Computed values

ClIO4PbSb2Sn [Cm, #8], superlattice with 2/2 periodicity / MACE-MPA-0 (machine-learned potential) / V/N 21.4 Å³ per atom
CSeTa2Te, atomically thin sheet / r²SCAN+rVV10 / electronic density of states near the Fermi level (within about 0.2 eV) 0.186 states/eV per atom
LiCa2CuO4 [P4/mmm] / BEEF-vdW (remark: doubtful: it includes the strain energy of another functional's geometry) / formation energy per atom -2.08 eV atom⁻¹
ErGe3Ir [I4mm, #107] / DFT (PBEsol) / formation energy per atom -0.63 eV atom⁻¹
Co2Os3Ru3Sc4 [R-3m, #166], superlattice with 1/1 periodicity / BEEF-vdW / electronic density of states near the Fermi level (within about 0.4 eV) 0.978 states/eV per atom / spin polarization ratio near the Fermi energy -20.81 % / maximum spin magnetic moment on a single atom 0.840 μB
ordered Pd3Al0.5In0.5 [R-3m, #166], superlattice with 2/2 periodicity / r2SCAN meta-GGA / formation energy per atom -0.54 eV atom⁻¹
HfTe8Ti2Zr [P21/m, #11], superlattice with 2/2 periodicity / r²SCAN+D3(BJ) (remark: doubtful: the k-mesh, or the interpolation on it, may be too coarse) / electronic density of states near the Fermi level (within about 0.4 eV) 0.386 states/eV per atom
BaMgPH [P3m1] / TASK / directional harmonic mean hole mass ⟨1/m_h*⟩⁻¹ 0.687 m_e
CoFeMn2 [Amm2, #38], superlattice with 1/1 periodicity / DFT (PBEsol) / calculated band gap E_g 0.00 eV
Ba2MgS2Se2Sr [Pm, #6], superlattice with 1/1 periodicity / r2SCAN meta-GGA / directional harmonic mean hole mass ⟨1/m_h*⟩⁻¹ 0.548 m_e
Ba6SnGeO2 [Pmma], 2 + 2 superlattice / SevenNet-l3i5 (machine-learned potential) / formation energy per atom -1.36 eV atom⁻¹
TaNbV2Cr2 [Imm2], 1 + 1 superlattice / DFT (PBEsol) / electronic density of states near the Fermi level (within about 0.4 eV) 0.617 states/eV per atom